Simulation summary

1. HgTaHS2 (space group R3m): r²SCAN+rVV10 bulk modulus K 48 GPa
2. Ti7Fe17Si8 (space group Fm-3m): r2SCAN magnetic moment 0.12 μB/atom
3. Mg2Ga2Sb2TeSe (space group Pm), (111) surface: r²SCAN+rVV10 specific surface energy 0.67 J/m²
4. ordered CdSe0.5S0.5 (space group I-42d): r2SCAN volume per atom 27.0 A^3/atom